First-principles data

According to r2SCAN meta-GGA, a Ga atom (bonded to 5 O; 2.28 Å from the defect) at interstitial H (charge -1; as a hydroxyl; nearest metals Ga at 2.3 Å, Ga at 2.3 Å, Zn at 2.4 Å, Zn at 2.5 Å and In at 3.2 Å) in a-InGaZnO4 model prepared by cooling at 270 K/ps (remark: not checked against measurements; a learned potential made the glass; metals trap two of the electrons, and in HSE06 such forms are almost never as stable as charge +1; includes a lasting rearrangement of the glass; without the cell's charged background, about 0.2 eV higher per unit of positive charge; with the core hole its sign may differ) has a Ga 1s XPS binding energy shift (initial-state approximation) referenced to the mean of all Ga sites in the defect-free film of 0.11 eV and a change in the atom's initial-state Ga 1s binding energy on introducing the defect of 0.39 eV.